r²SCAN gives cubic MgZrCu₂ [Fm3̄m] a magnetization M of 0.00 Bohr magnetons per atom.

r²SCAN gives cubic K2SnBr6 [Fm-3m] a magnetization M of 0.00 Bohr magnetons per atom.

GGA-PBEsol predicts that rhombohedral SrSmO(BO₃) [R32] has a maximum longitudinal piezoelectric stress coefficient of 0.36 C/m2, a maximum longitudinal piezoelectric coefficient d_33 of 3.0 pC/N, a highest longitudinal piezoelectric g constant of 18.0 mV m/N, a max. piezoelectric shear coefficient d_shear of 7.1 pC/N, a hydrostatic piezoelectric strain constant of 0.0 pC/N and a max. k_t² of 0.4 %.

r2SCAN+rVV10 predicts that rhombohedral Sn₃Sb₂ [R3̄m] has a heat of formation of 0.01 eV atom⁻¹.

r²SCAN gives orthorhombic platinum dioxide (PtO₂) [Pnma] a cell volume per atom of 11.3 Å^3/atom.

evGW0 from r2SCAN gives alpha-OsP4 [P21/c] a minimum direct band gap (evGW0) of 1.51 eV. In experiments on OsP4 (h, triclinic, P-1), the band gap is 0.6 eV (powder, 450 to 500 K, thermal gap, twice the resistivity activation energy, resistivity vs temperature).

r2SCAN, of the electrons alone predicts that LaBr4O2(ClO2) [Pc] has a n_max − n_min of 0.548 and a refraction index of 2.156.

r²SCAN predicts that orthorhombic P₂S [Imm2] (temperature: 300) has a four-phonon contribution to the total scattering rate of heat-carrying phonons at 300 K (BTE, r2SCAN) of 10 % and a phonon mean free path at which the normalized cumulative κ_L reaches 0.5 (BTE with r2SCAN, T = 300 K) of 40.8 nm.

r²SCAN predicts that cubic Mg₂PdHg [Fm3̄m] has a solar absorptance α_s (flat surface) of 21 %, a plasmonic figure of merit −ε′/ε″ at 800 nm of 0.87, a reflectance (800 nm) of 74 % and a T_vis (daylight, 10 nm thick film) of 23 %.

GGA-PBEsol gives monoclinic CaHf₂S₄ [P2/m] a density of 6.01 g/cc and a DOS at the Fermi level of 0.33 per eV per atom.

a search for other structures (LDA, from learned potentials' guesses) predicts that orthorhombic Na₃TlGeO₄ [P2₁2₁2₁] has an energy above this phase of the most stable alternative polymorph from a structure search of -52 meV per atom.

strained cells' levels (r2SCAN, without spin-orbit coupling) predicts that olivine-type beryllium aluminate (temperature: 300, bands: hse06, carriers: holes, doping: 19) has a hole deformation potential of 2.9 eV.